Calculated properties

Q: What does r2SCAN+rVV10 give for an F atom (bonded to Mo, and to 2 La of the surface) of intact adsorbed MoF6 on (0001) face of hexagonal-phase La2O3 after hydroxylation, with OH at an areal density of 10.0 nm⁻² (adsorbate coverage of 0.83 per nm²) (remark: one of several forms of this termination; the surface is metastable, as it has a lower form; a bond of the surface opens)?
A: The interatomic distance between bonded F and Mo atoms is 2.06 Å, the closest F–La contact distance to the surface is 2.74 Å, the longest F–La bond length to the surface is 2.76 Å and the height along the surface normal, measured from the adsorbate-free slab's topmost heavy atom is 0.1 Å.